Simulation summary

crystal; space group; system; method; remark; result
RhAl; Pm-3m; Ta migration by the vacancy mechanism, on Rh's site, paired with a vacancy of Rh; r2SCAN meta-GGA; "not checked against measurements; an upper bound; activation energies built on it missed their lab check"; "E_m (3D) 3.69 eV; highest transition-state energy among the impurity hops, referenced to the ground-state impurity–vacancy complex 3.00 eV"
the W adatom on Si-terminated C11b WSi2(101); -; ideal cut, lowest-energy termination; r2SCAN meta-GGA; "this method missed its lab check on pure metals' adatoms; uses lower magnetic states in which it wasn't relaxed; this ideal face wouldn't be stable in equilibrium"; migration barrier parallel to [010] 0.97 eV
dititanium nitride (Ti2N); No. 136; vacancy-assisted Zn migration, on Ti's site, paired with a vacancy of Ti; r2SCAN meta-GGA; "not checked against measurements; activation energies built on it missed their lab check"; "E_m along [001] 2.25 eV; upper bound on the barrier to 3D long-range migration, E_m 2.27 eV"
TiTaN2; No. 141; Au–vacancy pair moving on the N sublattice, an ordered alloy; RPBE on r2SCAN geometries; "not checked against measurements; activation energies built on it missed their lab check"; "E_m along [010] 2.57 eV; upper bound on the barrier to 3D long-range migration, E_m 2.66 eV; highest transition-state energy among the impurity hops, referenced to the ground-state impurity–vacancy complex 2.11 eV"
Ru2Al3; I4/mmm; Sc migration by the vacancy mechanism, on Ru's site, paired with a vacancy of Ru; r2SCAN meta-GGA; "not checked against measurements; a structure wasn't relaxed in its final electronic state; an upper bound; activation energies built on it missed their lab check"; "migration energy in the (001) plane 3.14 eV; upper bound on the barrier to 3D long-range migration, E_m 8.86 eV; highest transition-state energy among the impurity hops, referenced to the ground-state impurity–vacancy complex 2.52 eV"
tungsten (W); No. 223; vacancy-assisted Pd migration, on W's site, paired with a vacancy of W; RPBE on r2SCAN geometries; not checked against measurements; "E_m (3D) 3.09 eV; highest transition-state energy among the impurity hops, referenced to the ground-state impurity–vacancy complex 2.29 eV; solute–vacancy binding energy (positive = attractive) 0.32 eV"
titanium silicon carbide (Ti3SiC2); No. 194; Zn interstitial migration; RPBE on r2SCAN geometries; not checked against measurements; "migration energy in the (001) plane 0.16 eV; upper bound on the barrier to 3D long-range migration, E_m 7.05 eV; transition-state solution energy of Zn, highest saddle, vs. elemental bulk Zn 1.51 eV"
molybdenum monocarbide (MoC); No. 187; Sn interstitial migration; r2SCAN meta-GGA; not checked against measurements; "migration energy in the (001) plane 2.93 eV; upper bound on the barrier to 3D long-range migration, E_m 4.14 eV; transition-state solution energy of Sn, highest saddle, vs. elemental bulk Sn 14.56 eV"
zinc oxide (ZnO); -; Au interstitial migration, path: the lowest for long-range travel, charge +1; HSE06 hybrid DFT; not checked against measurements; migration barrier 1.09 eV
zirconium diboride (ZrB2); No. 191; vacancy-assisted K migration, on Zr's site, paired with a vacancy of Zr; PBEsol on r2SCAN geometries; "not checked against measurements; activation energies built on it missed their lab check"; "migration energy in the (001) plane 5.05 eV; upper bound on the barrier to 3D long-range migration, E_m 8.37 eV; highest transition-state energy among the impurity hops, referenced to the ground-state impurity–vacancy complex 1.72 eV"
HfC; Fm-3m; Ni migration by the vacancy mechanism, on Hf's site, paired with a vacancy of Hf; PBEsol on r2SCAN geometries; "not checked against measurements; a lower path may be missing; activation energies built on it missed their lab check"; "E_m (3D) 5.24 eV; highest transition-state energy among the impurity hops, referenced to the ground-state impurity–vacancy complex 3.84 eV"
vanadium nitride (VN); No. 187; vacancy-assisted Au migration, on N's site, paired with a vacancy of N; RPBE on r2SCAN geometries; "not checked against measurements; an upper bound; activation energies built on it missed their lab check"; "migration energy in the (001) plane 3.41 eV; upper bound on the barrier to 3D long-range migration, E_m 3.41 eV; highest transition-state energy among the impurity hops, referenced to the ground-state impurity–vacancy complex 1.55 eV"